First-principles data

At the DFT (PBEsol) level, a neutral Sn-on-Al antisite in Ba3Al2Sn3 (space group P21/m) (32-atom cell, from the pure elements) shows a ΔEf of -0.14 eV.
At the HSE06 hybrid DFT level, a neutral B interstitial in La2Ir3CuP4 (space group P-4m2) (30-atom cell, from the pure elements) (remark: doubtful: it includes the strain energy of another functional's geometry) shows a ΔEf of 1.67 eV.
According to HSE06 hybrid DFT, the neutral oxygen self-interstitial (O_i) in calcium sulphate (space group I41/a) (24-atom host supercell, chemical potentials taken from the elemental phases) (remark: doubtful: it includes the strain energy of another functional's geometry) has a ΔEf of 2.75 eV.
According to r2SCAN+SOC, the neutral gold vacancy (V_Au) (3-fold site) in Au6Sr2Ge3 (space group P31m) (33-atom host supercell, chemical potentials taken from the elemental phases) (remark: doubtful: it includes the strain energy of another functional's geometry) has a ΔEf of 1.23 eV.
At the r2SCAN meta-GGA level, the neutral iridium vacancy (V_Ir) in RhIr (space group Pmmn) (iridium-rich, 32 atoms/cell) shows a ΔEf of 1.90 eV.
According to r2SCAN meta-GGA, a neutral Ba vacancy in NaBaIrH6 (space group F-43m) (72-atom cell, from the pure elements) has a ΔEf of 8.52 eV.
According to DFT (PBEsol), the neutral aluminum vacancy (V_Al) in AlPt7 (space group Fm-3m) (aluminum-rich, 32 atoms/cell) (remark: doubtful) has a ΔEf of 3.01 eV.
According to SevenNet-0 (machine-learned potential), the neutral arsenic vacancy (V_As) in AlNb4C2As (space group P-6m2) (32-atom host supercell, chemical potentials taken from the elemental phases) has a ΔEf of 1.24 eV.
At the r2SCAN meta-GGA level, the neutral hafnium vacancy (V_Hf) (site 1 of 2) in ordered Hf0.75Zr0.25O2 (space group I-42m) (24-atom host supercell, chemical potentials taken from the elemental phases) shows a ΔEf of 17.03 eV.
At the DFT (PBEsol) level, the neutral cobalt vacancy (V_Co) in Ni2CoMo (space group I4/mmm) (36-atom host supercell, chemical potentials taken from the elemental phases) shows a ΔEf of 1.47 eV.
At the r2SCAN meta-GGA level, the neutral oxygen vacancy (V_O) (site 3 of 8) in Zr4Sr3BaO12 (space group Pm) (40-atom host supercell, chemical potentials taken from the elemental phases) shows a ΔEf of 7.03 eV.
According to HSE06 hybrid DFT, a neutral scandium-on-antimony antisite defect (Sc_Sb) in Sc4SbS3 (space group P63/mmc) (48-atom host supercell, chemical potentials taken from the elemental phases) (remark: doubtful: it includes the strain energy of another functional's geometry) has a ΔEf of 3.13 eV.